| Crystal | Symmetry | System | Functional | Surface energy per unit area [J/m2] |
|---|---|---|---|---|
| monoclinic Ba2V2Te2O11 (1 0 0) | P21/m, #11 | top layer 2 O, then 2 Ba | r2SCAN meta-GGA | 0.53 |
| rhombohedral Ba-Ni-Cu compound Ba2Ni2Cu (0001) | R-3m, #166 | top layer Ba, then Ni | r2SCAN+rVV10 | 0.32 |
| rhombohedral Gd5Fe2B6 (gadolinium iron boride) | R-3m, #166 | (10-11) facet, top layer a half layer of B, then Gd, Gd, 2 B and Fe | r2SCAN meta-GGA | 1.60 |
| tetragonal Nb-Ru-Pd-Sn compound Nb2RuPdSn2 (1 1 0) | I-42d, #122 | top layer Nb2RuPdSn2, then Nb2RuPdSn2 | r2SCAN meta-GGA | 1.99 |
| rhombohedral ordered Ga0.5Al1.5O3 (10-14) | R-3, #148 | top layer 4 O, then GaAl3 | r2SCAN meta-GGA | 1.82 |
| CsCl-type YbRh (1 0 0) | - | top layer a half layer of Yb, then Rh | r2SCAN meta-GGA | 1.72 |
| hexagonal Er-Zn-Tl compound ErZnTl (11-24) | P63/mmc, #194 | top layer ErZnTl, then ErZnTl | r2SCAN meta-GGA | 1.05 |
| monoclinic Ti5TaC5 (titanium tantalum carbide) | C2/m, #12 | (0 1 0) facet, top layer Ti5TaC5, then Ti5TaC5 | r2SCAN meta-GGA | 1.78 |
| ThCr2Si2-type PrNi2As2 | I4/mmm | (101) surface, ending in As over Ni | r2SCAN meta-GGA | 1.07 |
| vacancy-ordered double perovskite Cs2PtCl6 | Fm-3m | (110) surface, ending in 2 Cl over Cs2PtCl2 | r2SCAN+rVV10 | 0.23 |
| monoclinic SrNb2O6 (strontium niobium oxide) | C2/m, #12 | (0 1 0) facet, top layer SrNb2O6, then SrNb2O6 | r2SCAN meta-GGA | 0.92 |
| orthorhombic ErPS (0 0 1) | Pnma, #62 | top layer 2 S, then Er | r2SCAN meta-GGA | 0.53 |
| triclinic Sc(NH3)Br3 (1 0 1) | P-1, #2 | top layer H, then H and Br | r2SCAN+rVV10 | 0.13 |
| Ba2PdO2F2 | I4/mmm | (001) surface, ending in half a plane of F over Ba | r2SCAN meta-GGA | 0.58 |
| orthorhombic CaPd5P2 (calcium palladium phosphide) | Immm, #71 | (0 0 1) facet, top layer a half layer of CaPd, then 2 Pd | r2SCAN meta-GGA | 1.21 |
| PtSe4 | P21/c | (100) surface, ending in Se over Se and Pt | r2SCAN+rVV10 | 0.20 |
| orthorhombic Y-Sc-Zn compound YSc2Zn (0 1 1) | Immm, #71 | top layer a half layer of Y, then Sc | r2SCAN meta-GGA | 1.38 |
| Ca2Nb2O7 | P21 | (100) surface, ending in half a plane of O over Nb | r2SCAN meta-GGA | 1.08 |
| TaNb3Ru4 | P4/mmm | (001) surface, ending in half a plane of Nb over Ru | r2SCAN meta-GGA | 2.63 |
| Ba2OTe | P4/nmm | (100) surface, ending in Ba2OTe over Ba2OTe | r2SCAN+rVV10 | 0.64 |
| lacunar spinel GaMo4Se8 (1 0 0) | - | top layer 4 Se, then 2 Mo | r2SCAN meta-GGA | 0.38 |
| trigonal SmH3 (10-11) | - | top layer 2 H, then H and Sm | r2SCAN meta-GGA | 1.07 |
| type-I clathrate Ba4Si23 (1 1 0) | - | top layer a half layer of BaSi, then Si | r2SCAN meta-GGA | 0.54 |
| monoclinic C2H10CdCl4N2 (1 0 0) | P21/c, #14 | top layer a half layer of Cd, then Cl | r2SCAN+rVV10 | 0.59 |
| Sr2GaAsSe5 | Cmc21 | (010) surface, ending in AsSe over Se | r2SCAN+rVV10 | 0.64 |
| LaNiO2(O2) | P-1 | (110) surface, ending in O over O and LaNi | r2SCAN+U | 0.56 |
| orthorhombic Rb2RuO4 (rubidium ruthenium oxide) | Pnma, #62 | (0 1 0) facet, top layer O, then Rb2RuO2 | r2SCAN meta-GGA | 0.26 |
| tetragonal CeCuSb2 (cerium copper antimonide) | P4/nmm, #129 | (1 0 1) facet, top layer Sb, then CuSb | r2SCAN meta-GGA | 0.76 |
| cubic double perovskite Ba2YBiO6 (1 1 0) | - | top layer a half layer of O, then a half layer of O and Ba2YBiO2 | r2SCAN meta-GGA | 1.18 |
| Ca6GaN5 | P63/mcm | (10-11) surface, ending in CaN over Ca | r2SCAN meta-GGA | 1.44 |
| hexagonal Th-Rh-Ga compound ThRhGa (10-10) | P-62m, #189 | top layer Th, then Rh | r2SCAN meta-GGA | 1.51 |
| Er5NiPb3 | P63/mcm | (10-11) surface, ending in half a plane of Er2Ni over Pb | r2SCAN meta-GGA | 1.16 |